We ran r2SCAN+rVV10 on the reaction O-Zr(NEtMe)3* + H → O-Zr(NEtMe)2(NMeCHMe)* + H2 (hydrogen abstraction by a radical; following O-H* + Zr(NEtMe)4 → O-Zr(NEtMe)3* + HNEtMe; the grafted Zr is bonded to one O and one OH of the surface) on α-cristobalite SiO2(101) at a hydroxyl coverage of 4.9 nm⁻² (one OH per silanol Si) (cell area 1.63 nm²) (remark: not checked against measurements; no other adsorption site was searched) and found that its adsorption energy E_ads of the reactant (negative = exothermic) is -0.11 eV.